First-principles data

| Compound | Space group | Case | Theory | Remark | Result |
|---|---|---|---|---|---|
| gas-phase dissociation Nb(vinyl)F4⁻ → Nb(vinyl)F3 + F⁻ | - | - | ωB97M-V//ωB97X-D3(BJ) | not checked against measurements | D(0 K) 3.78 eV |
| gas-phase reaction Sc(N(CH3)2)3 → ScH(N(CH3)2)2 + CH3NCH2 | - | - | transition-state theory on ωB97M-V//PBE0-D3(BJ) with Lindemann falloff | this method missed its lab check on main-group rates; the saddle lies below the separated products | log10 of the upper-bound rate coefficient in s⁻¹ (300 °C, 100 Pa N2 buffer gas) 2.0 |
| Au3Zn | Cmce | r2SCAN structure, axes c < b < a | r2SCAN with spin–orbit coupling | - | ballistic conductance per unit area across the (001) plane 0.370 ×10¹⁵ S/m²; ballistic conductance per unit area across the (100) plane 0.307 ×10¹⁵ S/m²; ballistic conductance per unit area across the (010) plane 0.386 ×10¹⁵ S/m²; ballistic conductance per unit area across the (110) plane 0.384 ×10¹⁵ S/m²; ballistic conductance per unit area across the (101) plane 0.368 ×10¹⁵ S/m²; ballistic conductance per unit area across the (011) plane 0.388 ×10¹⁵ S/m² |
| vacancy-compensated antipolar Pbca-ZrO2 (12.5 cation% Gd, 6.25 cation% Ti, 3.12% of O sites vacant) | - | zero stress, one Zr26Gd4Ti2O62 special quasirandom structure (SQS) | r2SCAN+rVV10 | - | cell volume per cation 34.37 Å³ |
| aqueous conversion of [Zr(OH)4(H2O)2] and C5H8O2 into [Zr(C5H7O2)(OH)3(H2O)] with elimination of 2 H2O | - | ligand, in any protonation state: acetylacetonate | ωB97M-V/C-PCM//B3LYP-D4 with no outer waters | not checked against measurements, and ωB97M-V/SMD's mean absolute error on binding constants is 8.1 log units | base-10 logarithm of the equilibrium constant at 25 °C 8.2 |
| SiO2 on Si(111) | - | model's 3 Si atoms bonded to three Si and one H in the Si in a stack | PBEsol on HSE06 geometries | atoms' shifts narrowly missed their lab check; one small model of the interface; the frozen core made Si's shifts 12% too large in test molecules | mean initial-state Si 2p binding energy shift relative to the average in the Si interior -0.29 eV; minimum initial-state Si 2p core-level shift relative to the mean line inside the Si -0.38 eV; max initial-state ΔE_B(Si 2p) relative to the mean E_B inside the Si -0.23 eV |
| amorphous In-Ga-Zn oxide (In:Ga:Zn = 1:3:2) | - | O atom (bonded to 2 In and 2 Zn at 1.98 to 2.21 Å), defect-free, quenched sample 2 | r2SCAN with semicore states | such values missed their lab check; a learned potential made the glass | ¹⁷O quadrupolar coupling constant C_Q 2.62 MHz |
| gas-phase reaction HfCl3(OtBu) → HfCl2(OtBu) + Cl | - | - | a collision-limit estimate on ωB97M-V//PBE0-D3(BJ) | not checked against measurements | upper bound on log10(k∞/s⁻¹) at 200 °C -39.1; upper bound on log10(k∞/s⁻¹) at 300 °C -29.2; upper bound on log10(k∞/s⁻¹) at 400 °C -22.3 |
| ZnO | - | nitrogen interstitial (N_i), spin magnetic moments of 0 and 1 μB in charge states +3 and +2, respectively | HISS | the same atoms are lower as another defect; one charge is never the lowest (negative U); this method missed its lab check | charge-state transition level (3+/2+) referenced to the VBM 1.06 eV; charge-state transition level (3+/2+) under the CBM 2.40 eV |
| gaseous RuH(CO) | - | name: carbonylhydridoruthenium | ωB97M-V//ωB97X-D3(BJ) | not checked against measurements | vertical ionization energy 8.09 eV; adiabatic ionization energy 7.88 eV |
| decomposition of surface-bound CHNH to surface-bound CH and NH on silicon-terminated CoSi2(111) | - | - | RPBE//rev-vdW-DF2 | - | forward activation barrier from the adsorbed reactant 1.40 eV |
| amorphous Ga-Zn oxide (Ga:Zn = 2:1) | - | Ga atom (with a share of the trapped electrons; neighbours O at 1.91, 2.02 and 2.04 Å; nearest metal Zn at 2.63 Å; 1.41 Å from the defect) at an O vacancy holding one H (charge -1; as H on metal; the missing O was bonded to 2 Ga and 1 Zn; nearest metals Ga at 1.4 Å, Zn at 1.5 Å, Ga at 2.1 Å, Zn at 3.1 Å and Ga at 3.3 Å) | DFT-r2SCAN | such values missed their lab check; a learned potential made the glass; metals trap two of the electrons, and in HSE06 such forms are almost never as stable as charge +1 | quadrupole interaction constant C_Q of the ⁷¹Ga nucleus -32.2 MHz; η (EFG) 0.46 |
| GaInZnO4 | R3m | substitutional calcium impurity at the indium site (Ca_In), ordered model, q = -1, n_def = 1×10²⁰ cm⁻³, T = 300 K, BTE-RTA without phonon-carrier scattering | HSE06 (partly with r2SCAN force constants) + T-matrix and Boltzmann transport | the same calculation in r2SCAN missed its lab check on dopants that give free carriers; the defect's scattering is probably a little low; the real, disordered material conducts heat much less well | 50% accumulation frequency of the lattice thermal conductivity 1.7 THz; phonon mean free path (MFP) at which cumulative κ reaches 50% of the total 180 nm |
| reaction Ru(Me-amd)2* → Ru(CH3NC(CH2)NCH3)(Me-amd)* + H* on Ru(10-11) | - | Me-amd: N,N'-dimethylacetamidinate | harmonic transition-state theory on r2SCAN+rVV10//rev-vdW-DF2 | the same calculation in rev-vdW-DF2 missed its lab check on barriers | log10 of the forward rate coefficient in s⁻¹ at 200 °C 11.9; log10 of the forward rate coefficient in s⁻¹ at 300 °C 12.1; log10 of the forward rate coefficient in s⁻¹ at 400 °C 12.2; lg(k_rev/s⁻¹) at 300 °C, site-normalised, unit coverages 6.2 |
| a C dangling bond (backed by three Si) near the interface of Al2O3 on 4H-SiC(0001) | - | 1.0 Å into the 4H-SiC from interface 2, the C face, (000-1), of 4H-SiC against Al2O3 | DFT-r2SCAN | one site in one model; the same calculation in HSE06 failed its lab check | thermodynamic transition level ε(0/-1) relative to the 4H-SiC valence band maximum 1.02 eV |
| L21 AlScCu2 | - | after r2SCAN structural relaxation | PBEsol + Boltzmann transport with a constant mean free path | not checked against measurements | transverse ordinary magnetoresistance Δρ/ρ_0 (three-axis mean, B × mean free path = 100 T·nm) 0.70 %; transverse ordinary magnetoresistance Δρ/ρ_0 (three-axis mean, B × mean free path = 1000 T·nm) 38 %; orbital Δρ/ρ (B ∥ I, three-axis average, Bℓ = 100 T nm) 0.22 %; orbital Δρ/ρ (B ∥ I, three-axis average, Bℓ = 1000 T nm) 4.8 % |